Computed values

Q: What does r2SCAN give for AgCd2GaTe4 [Pm]?
A: The volume is 33.1 Å³/atom.